[HSE06 hybrid DFT] GaNaO2 (Pna21, orthorhombic): calculated least direct gap = 4.69 eV